The Hg self-interstitial in HgZnSe₂ in I4̄2d (under the most favorable growth conditions for the defect) was studied in r2SCAN+rVV10 with HSE06 band edges (remark: further charges may be stable), where its formation energy with Fermi level at valence band top (charge +2) equals 0.43 eV, its formation energy with Fermi level at valence band top (charge +1) equals 1.41 eV and its formation energy with Fermi level at valence band top (charge 0) equals 2.41 eV.
Cl on O's site in CaB4O7 in Pmn21 (site 2a at 0 0.78 0.6, in the growth that favours it most) was studied in r2SCAN with HSE06 band edges (remark: further charges may be stable), where its formation energy with Fermi level at valence band top (charge +1) equals -0.34 eV and its formation energy with Fermi level at valence band top (charge -1) equals 10.82 eV.
Within r2SCAN with HSE06 band edges, Br substituting for S in IrS₂ (iridium disulfide) in Pnma (Wyckoff position 4c at (0.49, 0.25, 0.72), growth conditions giving the defect its lowest formation energy) (remark: further charges may be stable) is found to have a formation energy with Fermi level at valence band top (charge +1) of 0.64 eV and a formation energy with Fermi level at valence band top (charge 0) of 1.72 eV.
Within r2SCAN with HSE06 band edges, Tb substituting for Y in YCuTeS in P2₁/c (under the most favorable growth conditions for the defect) is found to have a formation energy with Fermi level at valence band top (charge 0) of -0.02 eV.
O on F's site in Ag3HfF7 in Cm (site 4b at 0.36 0.19 0.86, in the growth that favours it most) was studied in r2SCAN with HSE06 band edges, where its formation energy with Fermi level at valence band top (charge +1) equals 0.65 eV, its formation energy with Fermi level at valence band top (charge 0) equals 1.74 eV and its formation energy with Fermi level at valence band top (charge -1) equals 3.53 eV.
Within r2SCAN with HSE06 band edges, S on O's site in Na2PdO2 in Immm (in the growth that favours it most) is found to have a formation energy with Fermi level at valence band top (charge 0) of 3.05 eV, a formation energy with Fermi level at valence band top (charge -1) of 6.31 eV and a formation energy with Fermi level at valence band top (charge -2) of 10.02 eV.
Within r2SCAN with HSE06 band edges, the H interstitial in AgAlSeS in Cc (under the most favorable growth conditions for the defect) is found to have a formation energy with Fermi level at valence band top (charge +1) of 0.35 eV, a formation energy with Fermi level at valence band top (charge 0) of 2.36 eV and a formation energy with Fermi level at valence band top (charge -1) of 3.61 eV.
Si substituting for Ga in Cu₂GaBS₄ in I4̄ (under the most favorable growth conditions for the defect) was studied in r2SCAN with HSE06 band edges, where its formation energy with Fermi level at valence band top (charge +1) equals -0.15 eV, its formation energy with Fermi level at valence band top (charge 0) equals 2.10 eV, its formation energy with Fermi level at valence band top (charge -1) equals 4.11 eV, its formation energy with Fermi level at valence band top (charge -2) equals 7.14 eV and its formation energy with Fermi level at valence band top (charge -3) equals 9.88 eV.
Within r2SCAN with HSE06 band edges, Al on Se's site in chalcopyrite CuAlSe2 in I-42d (in the growth that favours it most) is found to have a formation energy with Fermi level at valence band top (charge +1) of 3.23 eV, a formation energy with Fermi level at valence band top (charge 0) of 4.32 eV, a formation energy with Fermi level at valence band top (charge -1) of 6.16 eV and a formation energy with Fermi level at valence band top (charge -2) of 8.63 eV.
Within r2SCAN with HSE06 band edges, Si substituting for Ga in InGaO₃ in R3̄ (under the most favorable growth conditions for the defect) is found to have a formation energy with Fermi level at valence band top (charge +1) of -2.32 eV and a formation energy with Fermi level at valence band top (charge 0) of 1.08 eV.
Within r2SCAN+rVV10 with HSE06 band edges, N substituting for O in SbPO₄ (antimony phosphate) in P2₁/m (Wyckoff 2e, fractional coordinates (0.83, 0.25, 0.33), defect formation energy minimized over allowed chemical potentials) is found to have a formation energy with Fermi level at valence band top (charge +1) of 2.51 eV, a formation energy with Fermi level at valence band top (charge 0) of 2.52 eV and a formation energy with Fermi level at valence band top (charge -1) of 4.00 eV.
F substituting for Se in 3R-molybdenum diselenide in R3m (at (0, 0, 0.25) on Wyckoff site 3a, growth optimized to form this defect) was studied in r2SCAN+rVV10 with HSE06 band edges, where its formation energy with Fermi level at valence band top (charge +1) equals 0.76 eV, its formation energy with Fermi level at valence band top (charge 0) equals 1.53 eV and its formation energy with Fermi level at valence band top (charge -1) equals 2.81 eV.